DFT results

- orthorhombic Mg$_{8}$AuGa$_{2}$ (space group Immm): r²SCAN mean Bader charge (Mg) 1.43 e, mean Bader charge (Au) -4.51 e, mean Bader charge (Ga) -3.48 e